DFT results

Within r²SCAN, B diffusion along the Σ9 (221)[1-10] STGB in fcc Ir (remark: this method missed its lab check) is found to have an Em of interstitial B along [1-10] of 0.31 eV and an Em of interstitial B along [11-4] of 3.35 eV.

B diffusion along the Si-terminated 3C-SiC(111)/Ir(111) coincidence interface (lattices matched 4:3 by surface cells, in-plane rotation 30°, SiC lattice strained to fit by 1.9% and 1.9%) was studied in RPBE (remark: the same calculation in r2SCAN missed its lab check; an idealized interface), where its Em of interstitial B along [-101] equals 1.99 eV and its Em of interstitial B along [1-21] equals 1.99 eV.

GB diffusion of B in bcc Mo (along the Σ5(310)[001] STGB) was studied in GGA-PBEsol (remark: the same calculation in r2SCAN missed its lab check), where its Em of interstitial B along [001] equals 2.15 eV and its Em of interstitial B along [1-30] equals 2.15 eV.

Within RPBE, boron diffusion along the CSL heterointerface of Rh(111) and N-terminated TaN(0001) in the WC structure (lattices matched 16:13 by surface cells, in-plane rotation 13.9°, TaN lattice strained to fit by 1.5% and 1.5%) (remark: the same calculation in r2SCAN missed its lab check; an idealized interface) is found to have an Em of interstitial B along [-101] of 1.47 eV and an Em of interstitial B along [1-21] of 1.47 eV.